{"formula": "a free-standing (100) film of 6 cation layers cut from non-polar orthorhombic (Pbcn) ZrO2", "case": "indexed on a 5.0 × 5.6 × 5.2 Å cell, at -1.5% biaxial strain, bare", "xc": "HSE06 on r2SCAN+rVV10 geometries", "remark": "not checked against measurements; the Pbcn crystal isn't quite a minimum; the film left that phase as it relaxed, and what it became depends on the search; the k-mesh can miss a band edge", "ionisation energy I (mean of top and bottom faces) [eV]": 8.39, "electron affinity χ (two-surface average) [eV]": 3.38, "calculated band gap (counting any surface states) [eV]": 5.00}
{"formula": "slab model of the orthorhombic Pca21 Hf₀.₅Zr₀.₅O₂ (111) surface (free-standing, 2 cation layers)", "case": "adsorbed OH⁻/H⁺ pairs at 1 per 45 Å² (anion on the positive face, cation on the negative), alternately stacked Hf and Zr planes, polar direction parallel to c", "xc": "r2SCAN+rVV10", "remark": "the same calculation in HSE06 missed its lab check; sensitive to the arrangement of H; the k-mesh can miss a band edge", "bulk-referenced ionization potential of the positively polarized surface [eV]": 6.97, "bulk-based ionization potential (IP) of the negative polar face [eV]": 6.57}
{"formula": "free-standing (0001)-cut membrane of corundum-structured Al₂O₃ (R3̄c) comprising 7 cationic layers", "case": "indexed on a 4.8 × 4.8 × 13.0 Å cell, 2×2 cell, bare, doped with 1 Y for Al per 78 Å² cell, dopants in the middle layers", "xc": "one-shot HSE06 on r2SCAN+rVV10 orbitals and geometries", "remark": "not checked against measurements; the k-mesh can miss a band edge", "ionisation energy on the higher-vacuum-level side [eV]": 7.51, "ionisation energy I measured to the lower of the slab's two vacuum levels [eV]": 7.13, "electron affinity (E_vac − E_C), higher-E_vac face [eV]": 1.56, "electron affinity (E_vac − E_C), lower-E_vac surface [eV]": 1.18, "calculated band gap (counting any surface states) [eV]": 5.95}
{"formula": "unsupported w-ZnO(112̄0) film (P6_3mc, 3 cation layers)", "case": "clean surface", "xc": "HSE06 on r2SCAN+rVV10 geometries", "remark": "this method missed its lab check; the k-mesh can miss a band edge", "average bulk-referenced IP of the two surfaces [eV]": 6.67}
{"formula": "free-standing (100) slab of antipolar orthorhombic (Pbca) HfO₂ with 6 cation layers", "case": "Miller indices referred to a 10.0 × 5.2 × 5.0 Å cell, under -3% biaxial strain, clean surfaces", "xc": "one-shot HSE06 on r2SCAN+rVV10 orbitals and geometries", "remark": "not checked against measurements; it may have no barrier to the lower form; only metastable; the k-mesh can miss a band edge", "ionisation energy I (mean of top and bottom faces) [eV]": 8.54, "electron affinity χ (two-surface average) [eV]": 3.12, "calculated band gap (counting any surface states) [eV]": 5.42}
{"formula": "free-standing Hf₀.₅Zr₀.₅O₂ slab (parent phase: monoclinic P21/c, orientation: (1̄11), cation layers: 6)", "case": "Hf and Zr in alternate planes, bare, doped with 1 La for Hf and 1 interstitial H per 44 Å² cell, dopants in the middle layers", "xc": "one-shot HSE06 on r2SCAN+rVV10 orbitals and geometries", "remark": "not checked against measurements; the k-mesh can miss a band edge", "ionisation energy on the higher-vacuum-level side [eV]": 7.58, "ionisation energy I measured to the lower of the slab's two vacuum levels [eV]": 6.92, "electron affinity (E_vac − E_C), higher-E_vac face [eV]": 3.01, "electron affinity (E_vac − E_C), lower-E_vac surface [eV]": 2.35, "calculated band gap (counting any surface states) [eV]": 4.57}
{"formula": "t-ZrO₂ (101) slab in vacuum (P42/nmc, 6 cation layers)", "case": "indexed using lattice constants 3.6 × 3.6 × 5.2 Å, uncoated, 1 V_O and 2 Zr-site La per lateral cell of 45 Å², dopants confined to the outermost cation plane", "xc": "r2SCAN+rVV10", "remark": "not checked against measurements; the k-mesh can miss a band edge", "ionization energy of the surface near the dopants [eV]": 6.72, "ionization energy at the surface far from the dopants [eV]": 7.14, "χ (dopant-side surface) [eV]": 2.42, "E_EA at the face opposite the dopant side [eV]": 2.85, "calculated band gap (counting any surface states) [eV]": 4.30}
{"formula": "unsupported 6-cation-layer slab model of the brookite TiO₂ (100) surface", "case": "each surface loses 1 O per 28 Å² cell and gains 2 Cl per O lost, hkl referred to a 9.2 × 5.4 × 5.1 Å cell", "xc": "HSE06 on r2SCAN+rVV10 geometries", "remark": "this method missed its lab check; the k-mesh can miss a band edge", "average bulk-referenced IP of the two surfaces [eV]": 9.38}
{"formula": "β-Ga₂O₃(010) slab in vacuum (7 cation layers, bulk space group C2/m)", "case": "Miller indices referred to a 12.2 × 3.0 × 5.8 Å cell, clean surface", "xc": "r2SCAN+rVV10", "remark": "not checked against measurements; it may have no barrier to the lower form; only metastable; the k-mesh can miss a band edge", "ionisation energy on the higher-vacuum-level side [eV]": 6.57, "ionisation energy I measured to the lower of the slab's two vacuum levels [eV]": 6.38, "electron affinity (E_vac − E_C), higher-E_vac face [eV]": 4.83, "electron affinity (E_vac − E_C), lower-E_vac surface [eV]": 4.63, "calculated band gap (counting any surface states) [eV]": 1.74}
{"formula": "unsupported ultrathin film of rutile-phase SnO₂ (P42/mnm) consisting of 4 cation planes parallel to (100)", "case": "clean surface", "xc": "HSE06 on r2SCAN+rVV10 geometries", "remark": "this method missed its lab check; the k-mesh can miss a band edge", "average bulk-referenced IP of the two surfaces [eV]": 9.23}
{"formula": "a free-standing (-111) film of 6 cation layers cut from monoclinic (P21/c) HfO2", "case": "bare, doped with 2 In for Hf and 1 O vacancy per 44 Å² cell, dopants in the outermost cation layer", "xc": "r2SCAN+rVV10", "remark": "not checked against measurements; the k-mesh can miss a band edge", "ionization energy of the surface near the dopants [eV]": 6.22, "ionization energy at the surface far from the dopants [eV]": 6.84, "χ (dopant-side surface) [eV]": 3.33, "E_EA at the face opposite the dopant side [eV]": 3.95, "calculated band gap (counting any surface states) [eV]": 2.89}